Computed values

Formula & Space group & Method & Calculated minimum direct band gap [eV] \\
\hline
SbCl₅·H₂O & P1, triclinic & DFT-HSE06 & 3.68 \\